First-principles data

Task: estimate the rev-vdW-DF2 result for interstitial F in the subsurface of Si-terminated C54-TiSi2(111) (axes a < b < c, the most weakly bound atom of an adsorbed layer of 10.3 F atoms/nm² (7 per cell), with the others left on the surface, most stable site 2.15 to 4.3 Å deep) (remark: the clean surface is partly reconstructed; the layer reconstructs the surface, and other reconstructions may be lower; metastable, as a structure with a displaced host atom lies lower).
Answer: height h of F above the top atoms of the bare surface -3.37 Å, closest fluorine–silicon contact distance 1.85 Å, closest fluorine–titanium contact distance 2.06 Å, distance between F and its nearest F neighbour in the adsorbed layer 5.16 Å and net Bader charge of F -0.93 e